Simulation summary

LiHfGe [P4/nmm]; DFT (PBE); magnetic moment per atom: 0.00 μB per atom
cubic PtAlSi [F$\bar{4}$3m]; DFT (r2SCAN); magnetic moment per atom: 0.00 μB per atom